m-HfO2, Os-on-Hf substitution (Os(Hf)), net spin 2 μB at charge +2 and 3 μB at charge +1 | r²SCAN (remark: a lower electronic state was found; such values missed their lab check) | PL band width W(0 K) for electron capture by the +2 state: 0.54 eV
low quartz (SiO2), S-on-O substitution (S(O)), net spin 1 μB at charge +1 and 0 μB at charge 0 | HSE (remark: such values missed their lab check) | PL band width W(0 K) for electron capture by the +1 state: 0.65 eV
wurtzite GaN (P63mc), Ru on Ga's site, net spin 0 μB at charge +1 and 1 μB at charge 0 | r²SCAN (remark: such values missed their lab check) | 0 K emission peak width (FWHM) for capture of a VBM hole by the 0 charge state: 0.41 eV
HfSiO4 (I41/amd), vacancy of Si, net spin 1 μB at charge -1 and 2 μB at charge -2, in a metastable form at charge -1 | HSE (remark: may be a broken-symmetry spin state; one charge is never the lowest (negative U); the spin is unsure; such values missed their lab check) | PL band width W(0 K) for electron capture by the -1 state: 0.45 eV | 0 K emission peak width (FWHM) for capture of a VBM hole by the -2 charge state: 0.46 eV